* BaRh2Sb [R-3m]: HSE06 hybrid DFT (remark: without LO-TO splitting) highest Γ-point phonon frequency 213 1/cm
* Ru2Ni3Ag [P4/mmm, #123]: HSE12s (remark: without LO-TO splitting) highest Γ-point phonon frequency 260 1/cm
* CuAgZn2 [Fm-3m, #225]: DFT (PBEsol) (remark: without LO-TO splitting) highest Γ-point phonon frequency 183 1/cm
* Ge2Si3C2 [R3m]: DFT (PBEsol) (remark: without LO-TO splitting) highest Γ-point phonon frequency 763 1/cm
* Au3Ag2In [P-6m2, #187]: DFT (PBEsol) (remark: without LO-TO splitting) highest Γ-point phonon frequency 168 1/cm
* InAl3Sb2As2 [R3m], on the lattice of InGa3Sb2As2: r2SCAN meta-GGA (remark: without LO-TO splitting) highest Γ-point phonon frequency 372 1/cm
* Cd2Zn2S3Se [Cmm2, #35], uniaxial strain ∥ [010]: +3.6%, transverse dimensions constant: r2SCAN meta-GGA (remark: without LO-TO splitting) highest Γ-point phonon frequency 279 1/cm
* half-Heusler TaIrGe: r2SCAN meta-GGA (remark: without LO-TO splitting) highest Γ-point phonon frequency 209 1/cm
* TaNi5 [F-43m, #216], under uniaxial strain of -1.2% in the [111] direction: EAM (force field) (remark: without LO-TO splitting) highest Γ-point phonon frequency 467 1/cm
* V6GeAs [Pm-3]: DFT (PBEsol) (remark: without LO-TO splitting) highest Γ-point phonon frequency 291 1/cm
* MgAg2SiTe4 [I-42m, #121]: HSE06 hybrid DFT (remark: without LO-TO splitting) highest Γ-point phonon frequency 363 1/cm
* BeNaAgSiSe4 [I-4, #82], under uniaxial strain of -1.6% in the [110] direction: DFT (PBEsol) (remark: without LO-TO splitting) highest Γ-point phonon frequency 503 1/cm
* Mg3MoP4 [Pmn21, #31], under uniaxial strain of -1% in the [100] direction: PET-OMAD-S (machine-learned potential) (remark: without LO-TO splitting) highest Γ-point phonon frequency 425 1/cm
* Sc8Zr2ZnHg [I4/mmm, #139], under uniaxial strain of -1% in the [110] direction: r2SCAN meta-GGA (remark: without LO-TO splitting) highest Γ-point phonon frequency 226 1/cm
* InAlSb2 [R3m], +1.6% uniaxial strain along [11-20]: DFT-LDA (remark: without LO-TO splitting) highest Γ-point phonon frequency 321 1/cm
* Gd2BiO2 [I4/mmm], -0.5% uniaxial strain along [001]: r2SCAN meta-GGA (remark: without LO-TO splitting) highest Γ-point phonon frequency 508 1/cm
* HfZrTi2Si2 [Cm, #8]: PET-MAD-S 1.6 (machine-learned potential) (remark: without LO-TO splitting) highest Γ-point phonon frequency 368 1/cm
* Ga4BAs5 [I-4m2, #119], uniaxial strain ∥ [100]: +2%, transverse dimensions constant: HSE06 hybrid DFT (remark: without LO-TO splitting) highest Γ-point phonon frequency 579 1/cm
* Cs2KNaOI2 [Immm, #71]: DFT (PBEsol) (remark: without LO-TO splitting) highest Γ-point phonon frequency 268 1/cm
* MnPSe [Pmn21]: MACE-MPA-0 (machine-learned potential) (remark: doubtful: it relaxed to a cell whose proportions differ from the given one's by over 8%; without LO-TO splitting) highest Γ-point phonon frequency 271 1/cm
* Sc4Se3STe2 [C2, #5], +1% equibiaxial strain in (010): DFT (PBEsol) (remark: without LO-TO splitting) highest Γ-point phonon frequency 288 1/cm
* Ca2HgZnSe4 [R3m], on the lattice of Ca2HgZnS4: r2SCAN meta-GGA (remark: without LO-TO splitting) highest Γ-point phonon frequency 313 1/cm
* Fe2BiSbO8 [Immm, #71]: SevenNet-0 (machine-learned potential) (remark: without LO-TO splitting) highest Γ-point phonon frequency 644 1/cm
* In2GeTe [I-42d, #122], -1.6% equibiaxial strain in (001): DFT (PBEsol) (remark: without LO-TO splitting) highest Γ-point phonon frequency 244 1/cm